SiH3F(ads) on TaSi2(10-12) with Si termination / r²SCAN+rVV10//rev-vdW-DF2 (remark: the same calculation in rev-vdW-DF2 missed its lab check on binding energies; some starts fell apart, so it may be short-lived) / free energy of adsorption with harmonic vibrational contributions at 200 °C and 10 Pa: 0.12 eV / free energy of adsorption with harmonic vibrational contributions at 300 °C and 10 Pa: 0.38 eV / free energy of adsorption with harmonic vibrational contributions at 400 °C and 10 Pa: 0.63 eV
Mo (Im-3m), point defect C_i, preferred site, C with 6 Mo nearest neighbors, CH4 as C source and H2 as by-product / r²SCAN (remark: this method missed its lab check on heats of solution) / energy of solution ΔE_sol (ZPE not included): 2.77 eV / heat of solution with zero-point correction: 2.22 eV
low-density amorphous InGaZnO4 (4.75 g/cm³), Zn atom (neighbours O at 1.82, 1.88 and 1.91 Å; nearest metal Zn at 3.08 Å; 2.15 Å from the defect) at an O vacancy (charge +1; the missing O was bonded to 1 In and 3 Zn; nearest metals In at 2.1 Å, Zn at 2.1 Å, Zn at 2.4 Å, Zn at 3.0 Å and Zn at 3.1 Å) / HSE06 on r²SCAN geometries (remark: a learned potential made the glass; it may ionize in a larger cell; this form is never the stable one in HSE06) / site-projected s spin magnetisation (PAW sphere): 0.002 electrons / p spin population ρ_p inside the atom's PAW sphere: 0.004 electrons / on-site d spin population (PAW sphere): 0.007 electrons
4H-SiC, (N_i + O_i) complex, 4H polytype, charge -1, on the C site with 4 Si at 1.88 to 1.90 Å, atom: N with 1 C at 1.42 Å and 2 Si at 1.68 to 1.74 Å, part of the defect / HSE06 ΔSCF on r²SCAN geometries (remark: such values missed their lab check) / N 1s core-level binding energy shift relative to substitutional N on the C site in charge state +1: -2.79 eV